- ordered Ta₀.₅Nb₀.₅Co₂ in P6₃mc, No. 186: HSE06 net moment 1.53 μB/atom
- C14H22CuN4 in P-1, at 1 GPa: rVV10 (remark: doubtful: the cell isn't fully relaxed) net moment 0.02 μB/atom
- V₃Ca₂O₈ in C2/m, No. 12, (001)-plane biaxial strain: +1.5%: LDA net moment 0.23 μB/atom
- Ir₅Fe₂Si in Pbam, No. 55: GGA-PBEsol (remark: not the ground state) net moment 0.83 μB/atom
- Mn₂Au₇ in P3̄1m, No. 162: LDA (VWN) (remark: not the ground state) net moment 0.92 μB/atom
- AlPb₂Mn₅ in I4/mmm, No. 139: r2SCAN-L net moment 1.71 μB/atom
- CrAu4 in I4/m, spins up-up-down: HISS net moment 0.29 μB/atom
- LaMnNP in P4/nmm, +1.5% biaxial strain in the (001) plane: r²SCAN net moment 0.46 μB/atom
- AlAuNd in P6̄2m, No. 189: v2-sregTM net moment 1.12 μB/atom
- GaPdMn2N in P4/mmm: LDA (remark: not the ground state) net moment 0.75 μB/atom
- Cu₄Fe₃ in R3, No. 146, (101̄0)-plane biaxial strain: +3%: GGA-PBEsol net moment 1.04 μB/atom
- Ga₄Co₄Fe₄NbTa₃ in P4̄3m, No. 215: MVS net moment 0.38 μB/atom
- Cr₂TiS₆ in C2/m, No. 12: r2SCAN+SOC net moment 0.50 μB/atom
- Mn₅Ca₅O₁₃ in P4/m, No. 83: r²SCAN (remark: not the ground state) net moment 0.83 μB/atom
- Ni₂RuWGe₂ in P4mm, No. 99: optPBE-vdW net moment 0.09 μB/atom
- Ni8AgAu3 in P-6m2: LAK net moment 0.51 μB/atom